DFT results

[vdW-DF2] Hg2SrZnO4 [P2/m] (remark: doubtful: it includes the strain energy of another functional's geometry): energy of mixing ΔE_mix (reference states: HgZnO2 and HgSrO2, both in space group R-3m) = 59.08 meV atom⁻¹